Calculated properties

At the DFT (PBE) level, monoclinic Zr₃Ti₂C₅(010) surface [C2/m, monoclinic] (9.2 Å film) shows a mean nearest-neighbour (NN) spacing of 2.214 Å, a slab thickness d between the centres of the outermost atoms of 6.876 Å and a shortest interatomic distance of 2.108 Å.

At the PBE+D3(BJ) level, a neutral Se interstitial in 1T-TiSe2 [P-3m1] (27-atom cell) shows a mean density of states in a window of roughly ±0.4 eV centred on EF of 0.414 states/eV per atom.